Calculations on ordered Si$_{0.375}$Ge$_{0.625}$ in P$\bar{4}$3m with PBE yield a highest zone-centre vibration of the computed cell of 390.2 cm⁻¹ and an energy of mixing from Si and Ge in the Fd-3m structure of 22.96 meV/atom.